Calculated properties

r²SCAN predicts that a (10-10) slab of Ti2Ge (thickness ≈ 12 Å, W substituted for the outermost Ti) has a work function of 4.56 eV.

r²SCAN gives a (100) slab of Zn2InAl2 (~10 Å thick, indexed on the ordered crystal's axes, outermost In replaced by Tl) a work function of 4.32 eV.

TM predicts that the (110) facet of MnPdAl2 [P4/mmm, tetragonal] (8.0 Å thick film) has a work function of 4.79 eV.

GGA-PBEsol gives the (010) surface of Ba3Al4 [Immm] (12.7 Å film) a work function of 2.65 eV.